First-principles data

With r2SCAN+rVV10, we obtain for an isolated Sn adatom on H-covered Si(111) (H bound 1:1 to the top-layer Si atoms) (remark: this method missed its lab check on barriers; the search for paths was incomplete; a lower route may have been missed; it has partly or wholly broken a bond of the surface; assumes that the spin changes freely along the path) a hopping diffusion barrier in the easiest direction of 0.869 eV.